Calculations on alpha-Ti in P6_3/mmc, hexagonal (+0.5% biaxial strain in the (0001) plane) with GFN1-xTB (tight binding) yield an energy relative to the unstrained cell of 0.835 meV/atom and a mean in-plane stress, positive in tension of 1.315 GPa. Calculations on ordered Ge0.25Si0.75O2 in Cmmm, orthorhombic (-1.5% uniaxial strain along [010]) with PET-OMat-S (machine-learned potential) yield an energy relative to the unstrained cell of 2.948 meV/atom and a uniaxial stress, positive in tension of -7.567 GPa. Calculations on GeSi2 in C2/m, monoclinic (-4.5% biaxial strain in the (001) plane) with SevenNet-0 (machine-learned potential) yield an energy relative to the unstrained cell of 40.53 meV/atom and a mean in-plane stress, positive in tension of -6.791 GPa. With MACE-MPA-0 (machine-learned potential), we obtain for an isolated sheet of AgInI2 (+0.8% uniaxial strain along a shortest lattice vector) an energy relative to the unstrained cell of 0.118 meV/atom and a uniaxial stress, positive in tension of 0.088 N/m. With r²SCAN, we obtain for Ba2TiSnO6 in P4/mmm, tetragonal (+3% biaxial strain in the (001) plane, other dimensions held) an energy relative to the unstrained cell of 26.13 meV/atom and a mean in-plane stress, positive in tension of 10.03 GPa. Calculations on an isolated sheet of MoSeTe (-1.5% uniaxial strain along a shortest lattice vector) with PET-OMAD-S (machine-learned potential) yield an energy relative to the unstrained cell of 2.281 meV/atom and a uniaxial stress, positive in tension of -1.483 N/m. With PBE, we obtain for cotunnite HfO2 in Pnma (-2.25% biaxial strain in the (100) plane, other dimensions held) an energy relative to the unstrained cell of 17.84 meV/atom and a mean in-plane stress, positive in tension of -13.36 GPa. Calculations on ordered W0.5Mo0.5O3 in P4/nmm, tetragonal (+1% biaxial strain in the (001) plane) with r²SCAN (remark: doubtful) yield an energy relative to the unstrained cell of 3.680 meV/atom. With MACE-MPA-0 (machine-learned potential), we obtain for VWSi4 in C2/m, monoclinic (+2% biaxial strain in the (001) plane) an energy relative to the unstrained cell of 15.59 meV/atom and a mean in-plane stress, positive in tension of 9.254 GPa. Calculations on zinc-blende GaP in F-43m (-3% biaxial strain in the (001) plane) with PBE yield an energy relative to the unstrained cell of 17.18 meV/atom and a mean in-plane stress, positive in tension of -4.460 GPa. Calculations on NaCO2 in P2_1/c, monoclinic (+1% uniaxial strain along [010]) with PBEsol yield an energy relative to the unstrained cell of 0.240 meV/atom and a uniaxial stress, positive in tension of 0.769 GPa. With r²SCAN, we obtain for ordered Mg0.75Zn0.25O in Pm-3m, cubic (+2.25% shear strain between [001] and [110]) an energy relative to the unstrained cell of 2.066 meV/atom and a shear stress of 3.123 GPa.